At the DFT-HSE06 level, a (010) slab of monoclinic B₄P₂AsSb (Cm, monoclinic) (slab thickness = 6.7 Å) shows a calculated lowest direct bandgap of 1.539 eV.
At the PET-OMat-S (machine-learned potential) level, BaSr3Ir4 (Pm) shows a vt (polycrystal) of 1.562 km/s and an elastic-constant Debye temperature TD of 169.4 K.